Calculated properties

* AcTaO4 in P21/c: r2SCAN ΔH_f -3.5 eV/atom
* Nb2V4O9 in P-3c1: r2SCAN+U ΔH_f -2.6 eV/atom
* NaSiB6 in Imma, #74: r2SCAN+rVV10 ΔH_f 0.0 eV/atom
* CuZnGe3P5 in P1, #1: r2SCAN+rVV10 ΔH_f -0.2 eV/atom
* CsCu2VTe4 in Ama2, #40: r2SCANh ΔH_f -0.6 eV/atom
* Pb3MgSe2S2 in I4/mmm, #139: r2SCAN ΔH_f -0.8 eV/atom
* MgSc2S4 thiospinel: r2SCAN+rVV10 ΔH_f -2.1 eV/atom
* LiSb2 in Fm-3m, #225: r2SCAN+rVV10 ΔH_f -0.2 eV/atom
* Sn2TaSe2 in P63/mmc, #194: rev-vdW-DF2 ΔH_f -0.5 eV/atom
* TiMo2Si6 in Fmmm, #69: r2SCAN ΔH_f -0.4 eV/atom
* CsZnInTe3 in C2/c, #15: r2SCAN+rVV10 ΔH_f -0.8 eV/atom
* TlScSe2 in R-3m, #166: HSE06 ΔH_f -1.4 eV/atom
* CuSi2O5 in Pnnm, #58: r2SCAN ΔH_f -2.4 eV/atom
* ZrCuSiAs-type LaZnAsO: HSE06 ΔH_f -2.0 eV/atom
* Li2PdAs in F-43m, #216: r2SCAN ΔH_f -0.7 eV/atom
* Au5Si3 in Pnc2, #30: r2SCAN ΔH_f 0.0 eV/atom
* Li2NiIr2Zn in Cm, #8: r2SCAN ΔH_f -0.2 eV/atom
* CuHgZnGaTe4 in I-4: r2SCAN ΔH_f -0.4 eV/atom
* Cu3GeTa2NbO11 in C2/c: r2SCAN+U ΔH_f -2.2 eV/atom
* Cs2Cl in I4/mmm, #139: vdW-DF3-opt2 ΔH_f -1.4 eV/atom
* Cu3AsS3 in R3c: r2SCAN+rVV10 ΔH_f -0.2 eV/atom; vs lab value: Cu3AsS3 (phase not stated): formation enthalpy = -0.2427 eV/atom (298 K, EMF)
* Sc8Zn3B12 in Imm2, #44: r2SCAN ΔH_f -0.8 eV/atom
* rock-salt AgF in Fm-3m: r2SCAN+rVV10 ΔH_f -1.1 eV/atom; vs lab value: formation enthalpy = -48.5 kcal/mol (NaCl type, 298 K)
* ZnAl3SiN5 in P1, #1: r2SCAN ΔH_f -1.3 eV/atom